Calculated properties

HSE06 hybrid DFT run on Cs1 Nb1 O8 V2 in #11 finished: computed electronic band gap = 4.0 eV